DFT results

Compound & Space group & Case & Functional & Remark & Result & experiment \\
\hline
hexagonal ordered Si$_{0.5}$Ge$_{0.5}$ & P$\bar{6}$m2 & Ga$_\text{Si}$ defect (next to 4 Si), 1 out of 16 & GFN1-xTB (tight binding) & - & calculated gap between filled and empty levels 0.000 eV & - \\
ZnSe (zinc(II) selenide) & - & - & WC & - & hole mass (harmonic mean over directions) 0.210 m_e & hole mass 0.6 m_e (density-of-states) \\
YLu3Hf8Zr4 & P-6m2 & - & MACE-MPA-0 (machine-learned potential) & - & bulk modulus 78 GPa & - \\
monoclinic Mg$_2$Ge$_3$O$_8$ & C2/m & - & r²SCAN & - & lattice constant a 9.882 Å; lattice constant b 5.696 Å; lattice constant c 4.892 Å; density 4.870 g/cm³; mean distance to the nearest neighbour 1.893 Å; β of the conventional cell 102.3 ° & - \\
GeBiSbTe4 & R3m & - & rev-vdW-DF2 & - & volume 31.9 Å³/atom & - \\
rhombohedral scandium indium aluminum nitride (Sc$_2$InAlN$_4$) & R$\bar{3}$m & (11$\bar{2}$0) surface, 4.7-Å-thick slab & GGA-PBEsol & - & mean distance to the nearest neighbour 2.042 Å; distance between the film's outermost nuclei 3.457 Å; shortest distance between two atoms 1.955 Å & - \\
Mg6SiSn2 & Immm & (001) surface, 21.0 Å film & TPSS & - & ionization energy 3.89 eV & - \\
orthorhombic As (arsenic) & Cmce & 2D slab, 1-layer-thick film & r2SCAN+D3(BJ) & - & ionization energy 4.90 eV & - \\
orthorhombic MnFePdNi intermetallic & Ama2 & (100) surface, 8.6-Å-thick slab & GGA-PBE & - & surface energy 1.53 J/m2 & - \\
monoclinic cadmium zinc sulfide (Cd$_2$ZnS$_3$) & C2 & - & GGA-PBE & - & calculated smallest direct gap 1.614 eV & - \\
ZrTiSi4 & Amm2 & (010) surface, 3.6 Å film & DFT-LDA & doubtful: it includes the strain energy of another functional's geometry & surface energy 2.32 J/m2 & - \\
trigonal vanadium molybdenum oxide (VMoO$_2$) & P$\bar{3}$m1 & - & r2SCAN+rVV10 & doubtful & density of states within about 0.4 eV of the Fermi level 0.542 states/eV per atom & - \\
low cristobalite (silicon dioxide) & - & - & vdW-DF-C09 & - & calculated widest gap near the Fermi level 5.748 eV; calculated gap between filled and empty levels 5.748 eV & SiO2 (phase not stated): band gap 9.0 eV (indirect) \\
ZrTiC2 & R-3m & - & GGA-PBE & - & volume 11.6 Å³/atom & - \\
monoclinic lanthanum yttrium tantalum oxide (LaYTa$_2$O$_8$) & P2 & Ta$_\text{i}^{0}$ defect, simulation box of 24 atoms & revTPSS & - & net spin moment of the cell 1 μB; largest spin moment on one atom 0.363 μB & - \\
Mg2SnO4 & Pbam & (100) surface, 5.2 Å film & GGA-PBE & - & electron affinity 4.56 eV & - \\
monoclinic ordered Sr$_{0.25}$Ca$_{0.75}$O & C2/m & - & MACE-MPA-0+D3(BJ) (machine-learned potential) & - & bulk modulus 109 GPa & - \\
Co2Ni2Cu3Pd & Pmm2 & - & GGA-PBEsol & - & density of states within about 0.4 eV of the Fermi level 1.020 states/eV per atom; spin polarisation near the Fermi level -55.36 %; largest spin moment on one atom 1.718 μB & - \\
rhombohedral scandium gallium aluminum nitride (ScGa$_3$Al$_4$N$_8$) & R$\bar{3}$m & - & GGA-PBE & - & calculated band gap 1.83 eV & - \\
tetragonal hafnium titanium nitride (Hf$_2$TiN$_3$) & I4/mmm & - & GGA-PBEsol & doubtful: it includes the strain energy of another functional's geometry & energy of formation -2.06 eV/atom & - \\
tetragonal cadmium mercury telluride (Cd$_2$HgTe$_3$) & I$\bar{4}$m2 & (100) surface, 4.7-Å-thick slab & DFT-LDA & - & electron affinity 3.88 eV & - \\
rhombohedral indium gallium oxide (InGaO$_3$) & R$\bar{3}$ & (0001) surface, 19.1-Å-thick slab & PBE+D3(BJ) & doubtful: it includes the strain energy of another functional's geometry & surface energy 1.36 J/m2 & - \\
monoclinic TiO$_2$ (titania) & C2 & F$_\text{O}$ defect (site 3 of 5), 1 out of 16 & revTPSS & - & net spin moment of the cell 1 μB; largest spin moment on one atom 0.325 μB & - \\
orthorhombic Al$_2$In$_4$B$_2$Sb$_3$As$_5$ & Amm2 & - & r²SCAN & - & energy of mixing from In2AlBSb4 and In2AlBAs4 in the Pmm2 structure 5.750 meV/atom & - \\